transition-state theory on optB88-vdW//r2SCAN+rVV10 gives the reaction [C2H3O2]* + Ru(cymene)(chd) → [C2H3O2]Ru(cymene)* + chd (Ru(cymene)(chd) = (1,3-cyclohexadiene)(p-cymene)ruthenium) at a full inhibitor layer of acetic acid (bound by AcOH + NH2* → C2H3O2* + NH3; 4.3 per nm²), less one molecule per cell, on a-Si3N4 with 4.3 NH2/nm² and 4.3 NH/nm² (at a gas pressure of 10 Pa, in a 1.16 nm² simulation cell) (remark: not checked against measurements; from a constrained structure, not a true saddle; its edge-sharing tetrahedra may be unusually reactive; one patch of a glass that a learned potential made; the slab has a lower form; the true top may be higher; with estimated vibrations) a decadic logarithm of the rate coefficient in s⁻¹ for reaction out of the adsorbed state at 250 °C of -15.3.
transition-state theory on ωB97M-V//r2SCAN+rVV10 predicts that the reaction [C7H17NO2Si]H* + HfCl4 → [C7H17NO2Si]HfCl3* + HCl at a full inhibitor layer of (3-aminopropyl)triethoxysilane (bound by APTES + H* → SiC7H18NO2* + C2H6O; 1.4 per nm²) on amorphous SiO2 surface with an OH density of 4.1 nm⁻² (at a gas pressure of 10 Pa, in a 1.45 nm² simulation cell) (remark: not checked against measurements; from a constrained structure, not a true saddle; one patch of a glass that a learned potential made; the products lie above the transition state; the slab has a lower form; with estimated vibrations) has a decadic logarithm of the rate coefficient in s⁻¹ for reaction out of the adsorbed state at 250 °C of -0.5.
transition-state theory on rev-vdW-DF2//r2SCAN+rVV10 predicts that the reaction MoO2Cl2 → MoOCl2* + O* on (2×2) oxygen-covered Ru(0001) surface (¼ ML in threefold hcp sites) (at a gas pressure of 10 Pa, in a 1.01 nm² simulation cell) (remark: this method missed its lab check on sticking probabilities; a higher saddle may lie on the way; with estimated vibrations) has a decadic logarithm of the rate coefficient in s⁻¹ for reaction out of the adsorbed state at 250 °C of 7.6.